DFT results

Compound; Space group; Theory; Result
Ni2ScSbO6; R3; r²SCAN+U; "centroid of the Ni-projected phonon DOS 224 cm-1; centroid of the Sc-projected phonon DOS 280 cm-1; centroid of the Sb-projected phonon DOS 241 cm-1; centroid of the O-projected phonon DOS 459 cm-1"
Na2Ca3Si3O10; C2/c; r2SCAN; "centroid of the Na-projected phonon DOS 199 cm-1; centroid of the Ca-projected phonon DOS 227 cm-1; centroid of the Si-projected phonon DOS 584 cm-1; centroid of the O-projected phonon DOS 479 cm-1"
C18H14MnN8O4; P-1, #2; r²SCAN+rVV10; "centroid of the Mn-projected phonon DOS 170 cm-1; centroid of the C-projected phonon DOS 821 cm-1; centroid of the O-projected phonon DOS 479 cm-1; centroid of the N-projected phonon DOS 535 cm-1; centroid of the H-projected phonon DOS 1673 cm-1"
TiNF; Pmmn, #59; r²SCAN+rVV10; "centroid of the Ti-projected phonon DOS 276 cm-1; centroid of the N-projected phonon DOS 557 cm-1; centroid of the F-projected phonon DOS 292 cm-1"
Sr2CaO3; P-3m1; r2SCAN; "centroid of the Sr-projected phonon DOS 151 cm-1; centroid of the Ca-projected phonon DOS 214 cm-1; centroid of the O-projected phonon DOS 314 cm-1"
CaFrBO3; P213, #198; r2SCAN; "centroid of the Fr-projected phonon DOS 47 cm-1; centroid of the Ca-projected phonon DOS 237 cm-1; centroid of the B-projected phonon DOS 883 cm-1; centroid of the O-projected phonon DOS 437 cm-1"
half-Heusler BiNiTm; -; r2SCAN; "centroid of the Tm-projected phonon DOS 110 cm-1; centroid of the Ni-projected phonon DOS 160 cm-1; centroid of the Bi-projected phonon DOS 103 cm-1"
PtP2S6; R3, #146; r²SCAN+rVV10; "centroid of the Pt-projected phonon DOS 135 cm-1; centroid of the P-projected phonon DOS 412 cm-1; centroid of the S-projected phonon DOS 264 cm-1"
paralstonite BaCaC2O6; -; r2SCAN; "centroid of the Ba-projected phonon DOS 105 cm-1; centroid of the Ca-projected phonon DOS 200 cm-1; centroid of the C-projected phonon DOS 1007 cm-1; centroid of the O-projected phonon DOS 487 cm-1"
SrBa3N2F2; Cm, #8; r2SCAN; "centroid of the Ba-projected phonon DOS 93 cm-1; centroid of the Sr-projected phonon DOS 125 cm-1; centroid of the N-projected phonon DOS 276 cm-1; centroid of the F-projected phonon DOS 154 cm-1"
AgF2; Pbcn; r²SCAN+rVV10; "centroid of the Ag-projected phonon DOS 143 cm-1; centroid of the F-projected phonon DOS 260 cm-1"
orthorhombic Ta2ZnO6; -; r2SCAN; "centroid of the Zn-projected phonon DOS 164 cm-1; centroid of the Ta-projected phonon DOS 172 cm-1; centroid of the O-projected phonon DOS 459 cm-1"
SnHf2C MAX phase; -; r2SCAN; "centroid of the Hf-projected phonon DOS 142 cm-1; centroid of the Sn-projected phonon DOS 119 cm-1; centroid of the C-projected phonon DOS 562 cm-1"
VTl3Se4; I-43m, #217; r²SCAN+rVV10; "centroid of the Tl-projected phonon DOS 41 cm-1; centroid of the V-projected phonon DOS 307 cm-1; centroid of the Se-projected phonon DOS 121 cm-1"
ScVO3; R-3; r²SCAN+U; "centroid of the Sc-projected phonon DOS 285 cm-1; centroid of the V-projected phonon DOS 284 cm-1; centroid of the O-projected phonon DOS 422 cm-1"
Ge2SbS3; P21/m, #11; r²SCAN+rVV10; "centroid of the Ge-projected phonon DOS 140 cm-1; centroid of the Sb-projected phonon DOS 106 cm-1; centroid of the S-projected phonon DOS 222 cm-1"
Na4Zr2Si3O12; R-3c; r2SCAN; "centroid of the Na-projected phonon DOS 151 cm-1; centroid of the Zr-projected phonon DOS 237 cm-1; centroid of the Si-projected phonon DOS 596 cm-1; centroid of the O-projected phonon DOS 461 cm-1"
Ge3O4; P42/mbc; r2SCAN; "centroid of the Ge-projected phonon DOS 212 cm-1; centroid of the O-projected phonon DOS 450 cm-1"
AgCdInSe3; Cm; r²SCAN+rVV10; "mean vibrational frequency 122 cm-1; Θ_D from the first moment of the phonon DOS 234 K; max. phononic bandgap width 24 cm-1; E_ZPE 22.7 meV/atom; isochoric specific heat capacity (298 K) 0.252 kJ/(kg K)"
RuGaFeO6; P-31c, #163; r²SCAN+U; "centroid of the Fe-projected phonon DOS 195 cm-1; centroid of the Ga-projected phonon DOS 212 cm-1; centroid of the Ru-projected phonon DOS 261 cm-1; centroid of the O-projected phonon DOS 443 cm-1"
BaHBr; P4/nmm; r²SCAN+rVV10; "centroid of the Ba-projected phonon DOS 89 cm-1; centroid of the H-projected phonon DOS 790 cm-1; centroid of the Br-projected phonon DOS 91 cm-1"
LaSr2SbO6; P21/c, #14; r2SCAN; "centroid of the Sr-projected phonon DOS 128 cm-1; centroid of the La-projected phonon DOS 148 cm-1; centroid of the Sb-projected phonon DOS 241 cm-1; centroid of the O-projected phonon DOS 381 cm-1"
Zn4B6O12S; I-43m, #217; r2SCAN; "centroid of the Zn-projected phonon DOS 193 cm-1; centroid of the B-projected phonon DOS 836 cm-1; centroid of the O-projected phonon DOS 592 cm-1; centroid of the S-projected phonon DOS 305 cm-1"
CaY2Te4; Imma; r²SCAN+rVV10; "centroid of the Ca-projected phonon DOS 162 cm-1; centroid of the Y-projected phonon DOS 131 cm-1; centroid of the Te-projected phonon DOS 98 cm-1"
NiCu2GeO4; P2/m, #10; r²SCAN+U; "centroid of the Cu-projected phonon DOS 165 cm-1; centroid of the Ni-projected phonon DOS 247 cm-1; centroid of the Ge-projected phonon DOS 275 cm-1; centroid of the O-projected phonon DOS 508 cm-1"
RbErSeO3Cl2; P21/c, #14; r2SCAN; "centroid of the Rb-projected phonon DOS 62 cm-1; centroid of the Er-projected phonon DOS 129 cm-1; centroid of the Se-projected phonon DOS 259 cm-1; centroid of the Cl-projected phonon DOS 136 cm-1; centroid of the O-projected phonon DOS 437 cm-1"
BaCaFeF7; P2/c; r²SCAN+U; "centroid of the Ba-projected phonon DOS 91 cm-1; centroid of the Ca-projected phonon DOS 227 cm-1; centroid of the Fe-projected phonon DOS 286 cm-1; centroid of the F-projected phonon DOS 272 cm-1"
BeAg2GeSe4; I-4, #82; r2SCAN; "centroid of the Ag-projected phonon DOS 73 cm-1; centroid of the Be-projected phonon DOS 436 cm-1; centroid of the Ge-projected phonon DOS 196 cm-1; centroid of the Se-projected phonon DOS 151 cm-1"
Pt3Er; Pm-3m, #221; r2SCAN; "centroid of the Er-projected phonon DOS 128 cm-1; centroid of the Pt-projected phonon DOS 112 cm-1"
C6H12Li2O12S2; P-1; r²SCAN+rVV10; "centroid of the Li-projected phonon DOS 345 cm-1; centroid of the H-projected phonon DOS 1688 cm-1; centroid of the C-projected phonon DOS 887 cm-1; centroid of the O-projected phonon DOS 464 cm-1; centroid of the S-projected phonon DOS 656 cm-1"
Sn2Mg3CuS8; Imm2, #44; r2SCAN; "centroid of the Cu-projected phonon DOS 119 cm-1; centroid of the Mg-projected phonon DOS 241 cm-1; centroid of the Sn-projected phonon DOS 128 cm-1; centroid of the S-projected phonon DOS 236 cm-1"
Zr4Sr4O11; P1, #1; r2SCAN; "centroid of the Sr-projected phonon DOS 123 cm-1; centroid of the Zr-projected phonon DOS 222 cm-1; centroid of the O-projected phonon DOS 366 cm-1"